Calculated properties

At the LAK level, MgCdHg₄S₆ (space group No. 8) (remark: doubtful: it includes the strain energy of another functional's geometry) shows an energy of mixing from CdHg2S3 and MgHg2S3 in the Cmc21 structure of 1.572 meV/atom.